{"compound": "(101)-oriented α-cristobalite SiO2 with 4.9 single surface silanol groups per square nanometer", "system": "etch step (*O)3Si(OCH3) + HCl(g) → (*O)3SiCl + CH3OH(g) (HCl replacing OCH3), 1.63 nm² supercell", "method": "transition-state theory on r2SCAN+rVV10", "remark": "this method missed its lab check on barriers", "log10 reaction rate (s⁻¹ per free site, from gas, 1 Torr, 25 °C)": -12.5, "log10 reaction rate (s⁻¹ per free site, from gas, 1 Torr, 250 °C)": -6.4, "log10 reaction rate (s⁻¹ per free site, from gas, 1 Torr, 600 °C)": -3.1, "log10 of the forward rate constant (s⁻¹) at 25 °C, starting from the adsorbed reactant": -10.1, "log10 of the forward rate constant (s⁻¹) at 250 °C, starting from the adsorbed reactant": -0.6, "log10 of the forward rate constant (s⁻¹) at 600 °C, starting from the adsorbed reactant": 4.4}